Computed values

Within ωB97M-V//r2SCAN+rVV10, the etch step (*O)3Si(OH) + HF(g) → (*O)2SiF(OH) + *OH (HF breaking the Si-O back bond) on amorphous SiO$_{2}$ with an OH coverage of 4.1 nm⁻² (at a site where one Si atom starts bonded to O at 1.60, O at 1.63, O at 1.64, O at 1.64 Å, 1.45 nm² cell) (remark: not checked against measurements; one patch of a glass that a learned potential made; one site of one small amorphous model; the surface is metastable, as it has a lower form) is found to have an adsorption energy before reaction (negative if bound) of -0.59 eV, a reaction energy (from the separated reactants to the product) of -1.11 eV and a reaction energy (from the separated reactants to the product, at the best site found) of -1.64 eV.
polar orthorhombic (Pca21) ZrO2 with Sr on 3.12% of the cation sites and compensating vacancies on 1.56% of the O sites ((111) film at +3% biaxial strain, one quasi-random Zr31SrO63 cell, uniform polarization reversal through the tetragonal structure) was studied in HSE06 on r2SCAN+rVV10 geometries (remark: not checked against measurements; the tetragonal structure is distorted; the reversed state isn't stable), where its barrier to reach the tetragonal phase equals 9.4 meV per formula unit.
Within r2SCAN + T-matrix and Boltzmann transport, Hf on Al's site in wurtzite AlN (space group P63mc) (charge +1, no free-carrier scattering, 1e20 defects/cm³) (remark: this method missed its lab check on dopants that give free carriers; the defect's scattering is probably a little low) is found to have a mean phonon-defect scattering rate (2 THz) of 9.7 ns⁻¹, a mean phonon-defect scattering rate (3 THz) of 350 ns⁻¹, a mean phonon-defect scattering rate (4 THz) of 430 ns⁻¹, a mean phonon-defect scattering rate (6 THz) of 95 ns⁻¹, a mean phonon-defect scattering rate (8 THz) of 79 ns⁻¹ and a mean phonon-defect scattering rate (12 THz) of 75 ns⁻¹.
Within a collision-limit estimate on CCSD(T)//PBE0-D3(BJ), the gas-phase reaction Zn(EtCp)2 → Zn(EtCp) + EtCp (remark: not checked against measurements) is found to have a log10 of an upper bound on the high-pressure rate constant in s⁻¹ (200 °C) of -8.6, a log10 of an upper bound on the high-pressure rate constant in s⁻¹ (300 °C) of -3.5 and a log10 of an upper bound on the high-pressure rate constant in s⁻¹ (400 °C) of 0.1.
the gas-phase dissociative electron attachment e⁻ + SiFCl → SiF + Cl⁻ was studied in CCSD(T)//ωB97X-D3(BJ) (remark: not checked against measurements), where its thermochemical threshold energy at 0 K equals 1.09 eV.
Within DD-RSH-CAM, Si substituting for S (Si$_\text{S}$) in 3R-moly disulfide (space group R3m, no. 160) (on the 3a site with 3 Mo neighbours at a mean 2.40 Å) is found to have a distance from the Si atom to its nearest neighbour, Mo (charge 0) of 2.41 Å, a displacement of the Si atom from the lattice site (charge 0) of 0.03 Å, a distance from the Si atom to its nearest neighbour, Mo (charge -1) of 2.47 Å and a displacement of the Si atom from the lattice site (charge -1) of 0.07 Å.
gas-phase fragmentation of the InF$_{3}$(CO)⁻ anion to InF$_{3}$⁻ and neutral CO was studied in ωB97M-V//ωB97X-D3(BJ) (remark: not checked against measurements; the ion is at best metastable), where its dissociation energy at 0 K equals -0.06 eV.
Within ωB97M-V//ωB97X-D3(BJ), dissociative attachment of a free electron to an isolated AgH molecule producing Ag and H⁻ (remark: not checked against measurements) is found to have a thermochemical threshold energy at 0 K of 1.61 eV.
Within r2SCAN, face-centered cubic Ir(111) with one adsorbed S atom in each surface cell (102 Å² surface cell) (remark: not checked against measurements) is found to have a fraction of reflected electrons that keep their in-plane wavevector of 0.68 and a fraction of electrons reflected into another band of 0.46.
the reaction Cu(dmap)* + O* → Cu(CH3N(CH3)CH2C(CH3)O)* + OH* on Cu(111) (dmap: 1-dimethylamino-2-propoxide) was studied in harmonic transition-state theory on optB88-vdW//rev-vdW-DF2 (remark: the same calculation in rev-vdW-DF2 missed its lab check on barriers), where its log10 of the forward rate constant in s⁻¹ (200 °C, per site at unit coverages) equals 3.9, its log10 of the forward rate constant in s⁻¹ (300 °C, per site at unit coverages) equals 5.5, its log10 of the forward rate constant in s⁻¹ (400 °C, per site at unit coverages) equals 6.7 and its log10 of the backward rate constant in s⁻¹ (300 °C, per site at unit coverages) equals 1.5.
Within HSE06, an interstitial P atom (P$_\text{i}$) in α-aluminum(III) oxide (remark: a lower state may be missing; not converged with the cell's size; the host's gap may be too narrow; this method missed its lab check) is found to have a transition level above valence band (-1/-3) of 6.89 eV and a transition level below conduction band (-1/-3) of 1.22 eV.
Within r2SCAN+rVV10, an unsupported (001) nanosheet comprising 8 cationic layers of m-HfO$_{2}$ (P21/c) (with 2 H2O taken up on each face per 26 Å² cell) (remark: not checked against measurements) is found to have a spacing between cation layers 1 and 2 (counted from the surface, mean of both faces) of 2.617 Å, a spacing between cation layers 2 and 3 (counted from the surface, mean of both faces) of 2.593 Å, a spacing between cation layers 3 and 4 (counted from the surface, mean of both faces) of 2.594 Å and a spacing between cation layers 4 and 5 (counted from the surface, mean of both faces) of 2.593 Å.